DFT results

the reaction Ru(Me-amd)2(CO)2* → Ru(Me-amd)2(CO)* + CO* on Ru(0001) precovered with 12.6 Si per nm², 1.59 nm² cell, Me-amd: N,N'-dimethylacetamidinate; rev-vdW-DF2 (remark: the layer has a lower arrangement that the search missed; the surface itself rearranges; the layer rearranges into a lower form than its reference; the search may have missed a lower arrangement of the layer; DFT didn't follow the whole path); Ru-C distance in the transition state (breaking bond) 3.10 Å; magnitude of the transition state's imaginary frequency (rigid slab) 53 cm-1; net Bader charge on the adsorbate in the transition state -2.04 e; zero-point correction to the forward barrier -0.02 eV